Computed values

* hydroxylated α-Al₂O₃(0001) termination with 15.3 μ-OH/nm², surface O atom (bonded to 2 Al, and to Al of the adsorbate; level with the adsorbate-free surface's top heavy atom) beside the adsorbed product of the step O-AlMe(OiPr)* + H2O → O-Al(OH)(OiPr)* + CH4 (earlier: AlMe2(OiPr) monomer binds at O-H and loses Me as CH4), θ = 0.73 nm⁻²: r²SCAN ΔSCF on r²SCAN+rVV10 geometries (remark: its lab check passed, but had no case like this; the product may have lower forms) O 1s binding energy (referenced to the vacuum level of the adsorbate-free surface, calibrated to one measured line) 533.85 eV, oxygen 1s core-electron binding energy shift (ΔCEBE) from the same level in the substrate -0.39 eV, initial-state contribution to the O 1s core-level shift relative to the substrate peak -0.79 eV, O 1s XPS shift due to final-state effects, measured from the substrate's own peak 0.40 eV